DFT results

Crystal; Symmetry; Method; Result
Ba2Sr3In5Sn intermetallic; #187; r2SCAN; "electrons per atom (filled shells, Sn 5s) 1.7; band centre from the Fermi level (filled shells, Sn 5s) -6.53 eV; electrons per atom (filled shells, Sn 5p) 4.1; band centre from the Fermi level (filled shells, Sn 5p) -1.09 eV"
zirconium gallium germanide (Zr4Ga3Ge); #25; r2SCAN; "electrons per atom (filled shells, Ge 4s) 1.3; band centre from the Fermi level (filled shells, Ge 4s) -9.13 eV; electrons per atom (filled shells, Ge 4p) 3.0; band centre from the Fermi level (filled shells, Ge 4p) -3.14 eV"
rubidium potassium uranium oxide (Rb2KU2O7); #63; r2SCAN+U; "electrons per atom (filled shells, U 5f) 2.5; band centre from the valence band top (filled shells, U 5f) -2.25 eV; electrons per atom (filled shells, O 2p) 4.7; band centre from the valence band top (filled shells, O 2p) -2.87 eV"
Ba2GaSiP; #11; r2SCAN+rVV10; "electrons per atom (filled shells, Ba 5p) 6.0; band centre from the valence band top (filled shells, Ba 5p) -13.45 eV; electrons per atom (filled shells, Ga 4s) 1.2; band centre from the valence band top (filled shells, Ga 4s) -6.89 eV; electrons per atom (filled shells, Ga 4p) 2.3; electrons per atom (filled shells, Si 3p) 3.5"
Sc2Ga3Sn3 intermetallic; #47; r2SCAN; "electrons per atom (filled shells, Sc 3d) 2.0; band centre from the Fermi level (filled shells, Sc 3d) -2.16 eV; electrons per atom (filled shells, Ga 4s) 1.3; band centre from the Fermi level (filled shells, Ga 4s) -5.72 eV; electrons per atom (filled shells, Ga 4p) 2.0; band centre from the Fermi level (filled shells, Ga 4p) -3.71 eV"
AgPdInF6; P42nm; r2SCAN; "electrons per atom (filled shells, Ag 4d) 9.9; band centre from the valence band top (filled shells, Ag 4d) -0.80 eV; electrons per atom (filled shells, Pd 4d) 8.3; band centre from the valence band top (filled shells, Pd 4d) -2.29 eV; electrons per atom (filled shells, In 5s) 0.4; band centre from the valence band top (filled shells, In 5s) -6.97 eV"
Li6WO6; R-3; r2SCAN; "electrons per atom (filled shells, W 5d) 3.1; band centre from the valence band top (filled shells, W 5d) -4.05 eV; electrons per atom (filled shells, O 2p) 5.2; band centre from the valence band top (filled shells, O 2p) -1.86 eV"
rubidium praseodymium holmium telluride (Rb3Pr2HoTe6); #12; r2SCAN+rVV10; "electrons per atom (filled shells, Te 5p) 4.8; band centre from the valence band top (filled shells, Te 5p) -1.53 eV"